C [Fd-3m], C knock-on, bonded to 4 C, 184-atom cell at 0 K, kicked along [0.69 1 -0.38], 54° from pointing at a bonded neighbour, on a line that passes 0.8 Å from the C atom 4.3 Å ahead | r²SCAN molecular dynamics | greatest distance of the primary recoil atom from its original site for an initial kinetic energy of 11.9 eV 0.98 Å | greatest distance of the primary recoil atom from its original site for an initial kinetic energy of 17.2 eV 1.29 Å | greatest distance of the primary recoil atom from its original site for an initial kinetic energy of 20.6 eV 1.50 Å | greatest distance of the primary recoil atom from its original site for an initial kinetic energy of 24.8 eV 1.77 Å | greatest distance of the primary recoil atom from its original site for an initial kinetic energy of 29.7 eV 2.16 Å | greatest distance of the primary recoil atom from its original site for an initial kinetic energy of 35.7 eV 2.85 Å
the gas-phase dissociative electron attachment e⁻ + GeHI2 → GeHI + I⁻ | CCSD(T)//ωB97X-D3(BJ) (remark: not checked against measurements) | thermochemical onset at 0 K -1.59 eV
the gas-phase ion-pair formation e⁻ + Ta(NEt)Cl3 → TaCl3⁻ + NEt⁺ (rearranged) + e⁻ | ωB97M-V//ωB97X-D3(BJ) (remark: not checked against measurements; a ground state's spin is unsure) | thermochemical onset at 0 K 11.55 eV
dehydrated amorphous SiO2 with 1.4 free OH groups per nm² and strained, exposed Si atoms, SiH4 adsorbed, 1.45 nm² cell | transition-state theory on r²SCAN+rVV10 (remark: not checked against measurements; one patch of a glass that a learned potential made; the slab has a lower form) | activation energy for molecular desorption from the Arrhenius equation at 250 °C 0.20 eV | log10 A (s⁻¹), molecular desorption, 250 °C 13.9 | log10 of the first-order rate constant for molecular desorption in s⁻¹ at 150 °C 11.6 | log10 of the first-order rate constant for molecular desorption in s⁻¹ at 250 °C 12.1 | log10 of the first-order rate constant for molecular desorption in s⁻¹ at 350 °C 12.3 | log10 of the first-order rate constant for molecular desorption in s⁻¹ at 450 °C 12.5
the gas-phase reaction CH3Br → CH3 + Br | ωB97M(2)//PBE0-D3(BJ) | 298 K enthalpy of reaction 293.0 kJ mol⁻¹
amorphous In-Zn oxide (In:Zn = 5:1), O atom (bonded to 3 In and 1 Zn; to 4 In and 1 Zn without the defect; 3.32 Å from the defect) at an O vacancy (charge 0; the missing O was bonded to 4 In; nearest metals In at 1.8 Å, In at 2.0 Å, In at 2.8 Å, In at 2.8 Å and In at 3.7 Å) | HSE06 on r²SCAN geometries (remark: such values missed their lab check; a learned potential made the glass; the structure isn't a minimum in HSE06; it may ionize in a larger cell; includes a lasting rearrangement of the glass) | ¹⁷O quadrupolar coupling constant C_Q -1.97 MHz
cleavage of the BH2–OH bond in gas-phase BH2(OH) | ωB97M-V//ωB97X-D3(BJ) (remark: not checked against measurements) | bond cleavage energy at 0 K 6.52 eV
the aqueous cleavage of the Si-O bond of Si(OSiH3)(OH)2-OSiH3 (a cluster model of SiO2) by water, 3 further explicit waters, in pure water, associative path | LC-ωPBE-D3(BJ)/SMD//B3LYP-D4 (remark: this method missed its lab check; in ωB97M-V/SMD it lies below a neighboring minimum, so is no barrier from that side) | ΔG‡(TS1) vs. separated reactants (Si–O formation, 25 °C) 53.0 kJ mol⁻¹ | ΔG‡ of TS2 (2 H transfers) measured from the separated reactants at 25 °C 83.4 kJ mol⁻¹ | TS3 free energy referenced to the free reactants (H transfer, 25 °C) 78.2 kJ mol⁻¹ | G_rel of the 4th TS (Si–O bond-breaking step, 25 °C, separated reactants as reference) 81.3 kJ mol⁻¹
an O vacancy near the interface of SiO2 on the polar faces of GaN, 1.4 Å into the amorphous SiO2 from interface 2, the N face, (000-1), of GaN against SiO2, at a site bonded to 2 Si, Fermi level at the VBM of GaN, against O2 molecules | HISS (remark: one site in one model; not checked against measurements) | formation energy of the defect with charge q = +1 3.69 eV | formation energy of the defect with charge q = 0 5.24 eV
the reaction SiHN(C(CH3)(NCH3))(CH3)* → SiN(C(CH3)(NCH3))(CH3)* + H* on Ni(111) | harmonic transition-state theory on RPBE//rev-vdW-DF2 | log10 of the rate constant of the forward reaction in s⁻¹ at 200 °C 4.2 | log10 of the rate constant of the forward reaction in s⁻¹ at 300 °C 5.6 | log10 of the rate constant of the forward reaction in s⁻¹ at 400 °C 6.6 | lg(k_rev/s⁻¹) at 300 °C, site-normalised, unit coverages -1.0
clean Ru(0001) surface, reaction Hf(NMe2)4 → C8H23HfN4* + H* (by C-H scission; Hf(NMe2)4 = tetrakis(dimethylamido)hafnium) at a full inhibitor layer of methanesulfonic acid (bound by MeSO3H → CH3SO3* + ½ H2; 5.7 per nm²), less one molecule per cell,, 1.57 nm² cell, gas at 10 Pa | transition-state theory on optB88-vdW//r²SCAN+rVV10 (remark: not checked against measurements; a product has no bond to the surface, and might desorb; assumes that the H is carried off; the inhibitors move aside, over an unknown barrier; with estimated vibrations) | log10 of the site-normalised net rate (s⁻¹) at 150 °C, parallel reactions not considered 3.2 | log10 of the site-normalised net rate (s⁻¹) at 250 °C, parallel reactions not considered 1.7 | log10 of the site-normalised net rate (s⁻¹) at 350 °C, parallel reactions not considered 0.4
AlN(10-10), with one NH2 on each top Al and one H on each top N, band of the Al-N stretch of NH2 bonded to Al (mixed with the rock of NH2 bonded to Al; motion of the slab's own bonds; the higher in wavenumber of 2 such; one mode per cell) at the reacting site before the step N-H* + MoO2Cl2 → N-MoO2Cl* + HCl, 0.9 nm² cell | rev-vdW-DF2 | mean bond distance of the stretching bonds 1.844 Å
gas-phase reaction GaCl2(NEt2) → GaCl2 + NEt2 | r²SCAN-D4//PBE0-D3(BJ) (remark: not checked against measurements) | bond dissociation energy at 298 K (as an enthalpy) 279.3 kJ mol⁻¹
removal of one neutral bromine atom from TaCl2Br⁺ in vacuum to leave TaCl2⁺ | ωB97M-V//ωB97X-D3(BJ) (remark: not checked against measurements) | fragmentation energy at 0 K 4.30 eV
gaseous CoF3, name: cobalt trifluoride | B2GP-PLYP-D3(BJ)//ωB97X-D3(BJ) (remark: not checked against measurements; an electronic state is unsure) | EA_adiab 3.96 eV | first VDE of the corresponding monoanion 4.60 eV
clean Mo(110) surface, reaction Mo(PhEt)2 → C16H19Mo* + H* (by C-H scission; Mo(PhEt)2 = bis(ethylbenzene)molybdenum) at a full inhibitor layer of ethanol (bound by EtOH → C2H5O* + ½ H2; 5.9 per nm²), less one molecule per cell,, 1.54 nm² cell, gas at 10 Pa | transition-state theory on optB88-vdW//r²SCAN+rVV10 (remark: not checked against measurements; an unconfirmed saddle; assumes that the H is carried off; the inhibitors move aside, over an unknown barrier; the reference layer relaxed to a lower form; with estimated vibrations) | log10 of the site-normalised net rate (s⁻¹) at 150 °C, parallel reactions not considered -2.9 | log10 of the site-normalised net rate (s⁻¹) at 250 °C, parallel reactions not considered -2.8 | log10 of the site-normalised net rate (s⁻¹) at 350 °C, parallel reactions not considered -2.6
the aqueous cleavage of the Si-N bond of Si(NH2)3-NHSi(NH2)3 (a cluster model of silicon nitride) by HF with H3O⁺, 3 further explicit waters, etchant at 1 mol/L, its parts already together, associative path | ωB97M-V/SMD//B3LYP-D4 (remark: this method missed its lab check; the change with temperature is unreliable; probably overstates the barrier, as another protonated group would leave first; ωB97M-V's Si-N barriers are far below those from measured etch rates) | largest free energy barrier at 80 °C measured from the reactants or any preceding minimum 51.1 kJ mol⁻¹ | common logarithm of the transition-state theory (TST) rate per bond per second with 1 molar pre-associated etchant at 80 °C 5.3
wurtzite GaN [P63mc], Zn on Ga's site, charge -1, atom: Ga with 4 N at 1.91 to 1.96 Å, 3.2 Å from the defect | DFT-r2SCAN | ground-state q_Bader(Ga) 1.61 e | defect-induced change in the Bader charge on gallium 0.00 e
amorphous Ga2O3, O atom (bonded to 3 Ga at 1.91 to 1.93 Å), defect-free, quenched sample 4 | LAK on r²SCAN geometries (remark: such values missed their lab check; a learned potential made the glass) | ¹⁷O quadrupolar coupling constant C_Q 3.41 MHz
otherwise uncovered Si(001)-2×1 surface, one Ge atom buried just below the reacting site, reaction Cl* + H* → HCl(g) (recombinative desorption) at the two atoms of one dimer (Si-Cl and Si-H), 2.36 nm² cell | rev-vdW-DF2//r²SCAN+rVV10 (remark: r2SCAN+rVV10 missed its lab check on barriers; a lower path may exist; no saddle was found) | activation energy 2.65 eV | energetic span δE, max(E_j − E_i) with state j after state i, desorption included 2.65 eV
SiH3N(CH3)2 bound to the silicon-terminated (10-11) face of hexagonal-phase MoSi2 | detailed balance with unit sticking on r²SCAN+rVV10//rev-vdW-DF2 (remark: the same calculation in rev-vdW-DF2 missed its lab check on binding energies) | log10 k_des (s⁻¹) at 200 °C 10.3 | log10 k_des (s⁻¹) at 300 °C 11.5 | log10 k_des (s⁻¹) at 400 °C 12.3
Cd–Os pair (neutral atoms, isolated), lowest electronic state found, relative to the separate atoms | scalar-relativistic LDA (remark: not checked against measurements; lacks spin-orbit coupling, which matters here) | E_int at R = 1.1 Å 171.2 eV | E_int at R = 1.2 Å 110.4 eV | E_int at R = 1.3 Å 71.51 eV | E_int at R = 1.4 Å 46.51 eV | E_int at R = 1.5 Å 30.24 eV | E_int at R = 1.6 Å 19.61 eV
amorphous InGaZnO4 of low density (5.24 g/cm³), O atom (neighbours Zn at 1.87 Å (which has 3 O), Zn at 1.98 Å (4 O), Zn at 2.08 Å (4 O), In at 2.20 Å (3 O); 2.55 Å from the defect) at an O vacancy (charge 0; the missing O was bonded to 3 In and 1 Zn; nearest metals In at 1.5 Å, In at 2.0 Å, Zn at 2.8 Å, In at 2.8 Å and In at 3.3 Å), 1 eV broadening, energy scale calibrated to ZnO's measured peak | LAK with a full core hole on r²SCAN geometries (remark: not checked against measurements; a learned potential made the glass) | O K-edge absorption cross section at the 1st of 4 peaks 0.86 Mb | O K-edge absorption cross section at the 2nd of 4 peaks 0.87 Mb | O K-edge absorption cross section at the 3rd of 4 peaks 0.52 Mb | peak absorption cross section σ_peak at the oxygen K edge (4th peak out of 4) 0.37 Mb
dissociative electron attachment to gas-phase WO2Br2 yielding O⁻ and WOBr2 | r²SCAN-D4//ωB97X-D3(BJ) (remark: not checked against measurements; a ground state's spin is unsure) | thermochemical onset at 0 K 5.81 eV
gaseous TiCp(NH2)3 | PBE0-D3(BJ) | min. d(Ti-C) (central atom–ligand) 2.345 Å | longest Ti-C bond length, centre to ligand 2.419 Å | r(Ti-N) between the central atom and the ligand 1.907 Å | intrinsic atomic orbital charge on the central Ti 1.35 e | QTAIM charge on the central Ti 2.09 e
Gd-doped anatase TiO2 with 2 Gd substituting for Ti and 1 oxygen vacancy per 12 formula units, lowest arrangement found, stress-free, space group P1 | r²SCAN+rVV10 (remark: not checked against measurements; the anatase cell is partly reconstructed) | ECN of Gd 6.8 | greatest distance of any Gd atom from its ideal site 0.86 Å | greatest distance of any O atom from its ideal site 1.33 Å
dissociative electron attachment to gas-phase Ag(O2CH) giving O2CH⁻ and Ag | CCSD(T)//ωB97X-D3(BJ) (remark: not checked against measurements) | thermochemical onset at 0 K -0.34 eV
Nb3Si2 [P4/mbm] | rev-vdW-DF2 (remark: not checked against measurements) | harmonic-level free energy change on formation from the elements at 200 °C -0.602 eV atom⁻¹ | harmonic-level free energy change on formation from the elements at 300 °C -0.598 eV atom⁻¹ | harmonic-level free energy change on formation from the elements at 400 °C -0.593 eV atom⁻¹
H interstitial in 1:4:1 (In:Ga:Zn) amorphous In-Ga-Zn oxide, 174-atom sample no. 4 | DFT-r2SCAN (remark: a learned potential made the glass; the activation energy is too high, to judge by measurements) | percolation threshold energy for long-range hopping above the most stable site, charge state +1 1.58 eV
pristine TiN(100), reaction CF3C2H4SH → C3H4F3S* + H* (by S-H scission, on the surface's metal atoms), 1.16 nm² cell, gas at 10 Pa | transition-state theory on optB88-vdW//r²SCAN+rVV10 (remark: r2SCAN+rVV10 missed its lab check on sticking probabilities; a structure isn't fully relaxed; assumes that the H is carried off) | log10 of the site-normalised net rate (s⁻¹) at 150 °C, parallel reactions not considered 4.2 | log10 of the site-normalised net rate (s⁻¹) at 250 °C, parallel reactions not considered 3.6 | log10 of the site-normalised net rate (s⁻¹) at 350 °C, parallel reactions not considered 3.0 | log10 of the site-normalised net rate (s⁻¹) at 450 °C, parallel reactions not considered 2.5
amorphous oxide with a metal composition of In:Ga:Zn = 2:2:1, Ga atom (bonded to 4 O; 3.73 Å from the defect) at interstitial H (charge -1; as a hydroxyl; nearest metals Ga at 2.3 Å, In at 2.5 Å, In at 2.7 Å, In at 2.9 Å and Zn at 3.2 Å) | DFT-r2SCAN (remark: such values missed their lab check; a learned potential made the glass; metals trap two of the electrons, and in HSE06 such forms are almost never as stable as charge +1; the sign means little, as η is near 1) | ⁷¹Ga QCC (C_Q) 22.6 MHz | asymmetry parameter η of the electric field gradient tensor 0.92
the gas-phase dissociative electron attachment e⁻ + RhCp(CNMe) → RhCp⁻ + CNMe, CNMe: methyl isocyanide | r²SCAN-D4//ωB97X-D3(BJ) (remark: not checked against measurements; a ground state's spin is unsure) | thermochemical onset at 0 K 1.49 eV